Within r²SCAN, AgCoO2 in R-3m (with the lattice vectors of NaCoO2) is found to have a mean nearest-neighbour distance of 2.012 angstrom and a ⟨d⟩ from the Ag site to its 6 NNs of 2.355 angstrom. Within GGA-PBEsol, BiInO3 in R32 (under +2.25% shear between [1-100] and [11-20]) is found to have a mean nearest-neighbour distance of 2.220 angstrom, a minimum distance from Bi to its nearest neighbors of 2.284 angstrom and a first-shell Bi bond distance (max.) of 2.480 angstrom. Ge2SiN4 in Cc (under +2.25% shear between [010] and [001]) was studied in r²SCAN, where its mean nearest-neighbour distance equals 1.778 angstrom, its minimum distance from N to its nearest neighbors equals 1.741 angstrom and its first-shell N bond distance (max.) equals 1.877 angstrom. A sheet of AgBP2S6 (+0.75% in-plane biaxial strain) was studied in GGA-PBE, where its mean nearest-neighbour distance equals 2.050 angstrom, its thickness between the outermost atoms equals 3.562 angstrom, its minimum distance from P to its nearest neighbors equals 1.979 angstrom and its first-shell P bond distance (max.) equals 2.198 angstrom. ordered In0.5Ga0.5Se0.25Te0.75 in Fmm2 (under +1.8% shear between [010] and [100]) was studied in GGA-PBE, where its mean nearest-neighbour distance equals 2.769 angstrom, its minimum distance from Se to its nearest neighbors equals 2.466 angstrom and its first-shell Se bond distance (max.) equals 2.466 angstrom. CoNiF4 in Cmmm ((001) biaxial strain, ε∥ = +3.6%, ε⊥ = 0) was studied in GGA-PBE, where its mean nearest-neighbour distance equals 2.073 angstrom, its minimum distance from Ni to its nearest neighbors equals 2.066 angstrom and its first-shell Ni bond distance (max.) equals 2.109 angstrom. Within GGA-PBEsol, LiB in P63/mmc (under +2.25% shear between [0001] and [1-100]) is found to have a mean nearest-neighbour distance of 1.934 angstrom, a minimum distance from Li to its nearest neighbors of 2.314 angstrom and a first-shell Li bond distance (max.) of 2.314 angstrom. ordered NbMoS2.5Se1.5 in P3m1 ((0001) biaxial strain, ε∥ = +2.4%, ε⊥ = 0) was studied in r²SCAN+D3(BJ), where its mean nearest-neighbour distance equals 2.499 angstrom, its minimum distance from S to its nearest neighbors equals 2.454 angstrom and its first-shell S bond distance (max.) equals 2.462 angstrom. Within GGA-PBE, Ba2ZrTiO6 in Pmm2 (+0.75% shear strain between [001] and [100]) (remark: doubtful: the cells may differ in a second way, such as a distortion that only some of them made, so their differences needn't come from the stated change) is found to have a mean nearest-neighbour distance of 2.140 angstrom, a minimum distance from Ba to its nearest neighbors of 2.844 angstrom and a first-shell Ba bond distance (max.) of 3.099 angstrom. Within GGA-PBE, Ag4HfS4 in I-42m (with the lattice vectors of Au4HfS4) is found to have a mean nearest-neighbour distance of 2.496 angstrom and an average first-shell bond length around the Ag site of 2.642 angstrom. Within GGA-PBE, a sheet of MoTe2 (+3% in-plane biaxial strain) is found to have a mean nearest-neighbour distance of 2.757 angstrom, a thickness between the outermost atoms of 3.541 angstrom, a minimum distance from Mo to its nearest neighbors of 2.757 angstrom and a first-shell Mo bond distance (max.) of 2.757 angstrom. CoB in Pnma (+2% [100] uniaxial strain, lateral dimensions fixed) was studied in GGA-PBEsol, where its mean nearest-neighbour distance equals 1.960 angstrom, its minimum distance from Co to its nearest neighbors equals 2.078 angstrom and its first-shell Co bond distance (max.) equals 2.142 angstrom. TlAlPAs in Pmm2 (with the lattice vectors of InAlPAs) was studied in GGA-PBEsol, where its mean nearest-neighbour distance equals 2.441 angstrom and its ⟨d⟩ from the Tl site to its 4 NNs equals 2.592 angstrom. Within GGA-PBE, NbC in P63mc (on the lattice of NbN) is found to have a mean nearest-neighbour distance of 2.055 angstrom and a ⟨d⟩ from the C site to its 4 NNs of 2.064 angstrom. Hf4VC5 in R-3m (with the lattice vectors of Ta4VC5) was studied in GGA-PBEsol, where its mean nearest-neighbour distance equals 2.181 angstrom and its ⟨d⟩ from the Hf site to its 6 NNs equals 2.217 angstrom. Within r²SCAN, ordered CaHf0.5Zr0.5O3 in Fm-3m (with the lattice vectors of Pb2HfZrO6) is found to have a mean nearest-neighbour distance of 2.240 angstrom and a ⟨d⟩ from the Ca site to its 12 NNs of 2.932 angstrom. ordered Hf0.25Ti0.75Si in Pm (under +2.25% shear between [100] and [010]) was studied in r²SCAN, where its mean nearest-neighbour distance equals 2.485 angstrom, its minimum distance from Hf to its nearest neighbors equals 2.636 angstrom and its first-shell Hf bond distance (max.) equals 2.867 angstrom. CdSn2O5 in Cmcm ((001) biaxial strain, ε∥ = -4.5%, ε⊥ = 0) was studied in GGA-PBE, where its mean nearest-neighbour distance equals 2.008 angstrom, its minimum distance from Cd to its nearest neighbors equals 2.101 angstrom and its first-shell Cd bond distance (max.) equals 2.461 angstrom. Sn2HfGeN4 in Cm (+2.25% uniaxial strain along [100], other dimensions held) was studied in GGA-PBE, where its mean nearest-neighbour distance equals 2.007 angstrom, its minimum distance from Hf to its nearest neighbors equals 2.039 angstrom and its first-shell Hf bond distance (max.) equals 2.097 angstrom. InB3N2P2 in Cm (with the lattice vectors of GaB3N2P2) was studied in rev-vdW-DF2, where its mean nearest-neighbour distance equals 1.735 angstrom and its ⟨d⟩ from the In site to its 4 NNs equals 2.115 angstrom. A sheet of HfZrSnS6 (+1.2% in-plane biaxial strain) was studied in GGA-PBE, where its mean nearest-neighbour distance equals 2.577 angstrom, its thickness between the outermost atoms equals 2.882 angstrom, its minimum distance from Hf to its nearest neighbors equals 2.570 angstrom and its first-shell Hf bond distance (max.) equals 2.570 angstrom. Within GGA-PBE, LuFe2O4 in C2/m ((001) biaxial strain, ε∥ = +2%, ε⊥ = 0) is found to have a mean nearest-neighbour distance of 2.026 angstrom, a minimum distance from Fe to its nearest neighbors of 1.981 angstrom and a first-shell Fe bond distance (max.) of 2.191 angstrom. Hf4CN3 in Cmmm (+1.5% uniaxial strain along [010], other dimensions held) was studied in GGA-PBEsol, where its mean nearest-neighbour distance equals 2.258 angstrom, its minimum distance from N to its nearest neighbors equals 2.261 angstrom and its first-shell N bond distance (max.) equals 2.321 angstrom. Pb2ZrSnO6 in P4mm ((100) biaxial strain, ε∥ = -2.25%, ε⊥ = 0) was studied in GGA-PBEsol, where its mean nearest-neighbour distance equals 2.118 angstrom, its minimum distance from Zr to its nearest neighbors equals 1.982 angstrom and its first-shell Zr bond distance (max.) equals 2.122 angstrom.